Computed values

Calculations on the complex formed by gallium on the hafnium site and tantalum on the hafnium site in HfZrO$_{4}$ in Pc, no. 7 (polar orthorhombic phase, Hf and Zr in alternate (001) planes, charge -1, spin 1/2, about C1 symmetry, nucleus: Ta with 7 O at 1.98 to 2.33 Å, part of the defect and with the most spin) with HSE06 yield a ∫(ρ↑ − ρ↓) dV over the atom's Voronoi cell of 0.696 electrons, a s-orbital spin population in the atom's PAW sphere of 0.087 electrons, a net p-electron spin within the atom's projector augmented-wave sphere of 0.001 electrons, a d-orbital spin population in the atom's PAW sphere of 0.691 electrons and a N$_{f}$↑ − N$_{f}$↓ in the atom's PAW sphere of 0.001 electrons.
Calculations on the complex formed by sulfur at a substitutional site and interstitial hydrogen in Si (charge 0, spin 1/2, about C3v symmetry, nucleus: Si with 1 S at 2.33 Å and 3 Si at 2.34 to 2.35 Å, with the most spin, mean of 3 alike) with PBEsol on HSE06 geometries (remark: the cell is far too small for this state) yield a ∫(ρ↑ − ρ↓) dV over the atom's Voronoi cell of 0.067 electrons.
With DD-PBE0 on HSE06 geometries, we obtain for the complex formed by tantalum on the hafnium site and interstitial nitrogen in monoclinic HfO$_{2}$ in P2$_{1}$/c, no. 14 (charge +1, spin 1/2, about C1 symmetry, nucleus: Hf with 6 O at 2.03 to 2.24 Å and 1 N at 2.20 Å, 2.2 Å from the atom with the most spin) (remark: this charge is never the stable one) a ∫(ρ↑ − ρ↓) dV over the atom's Voronoi cell of 0.002 electrons.
With HSE06, we obtain for the complex formed by yttrium on the lanthanum site and yttrium on the lanthanum site in hexagonal La$_{2}$O$_{3}$ (charge -1, spin 1/2, about C1 symmetry, nucleus: La with 7 O at 2.36 to 2.89 Å, 3.73 Å from the atom with the most spin) (remark: the defect's images may have set the spin's place) a ∫(ρ↑ − ρ↓) dV over the atom's Voronoi cell of 0.064 electrons, a net p-electron spin within the atom's projector augmented-wave sphere of 0.002 electrons, a d-orbital spin population in the atom's PAW sphere of 0.029 electrons and a N$_{f}$↑ − N$_{f}$↓ in the atom's PAW sphere of 0.008 electrons.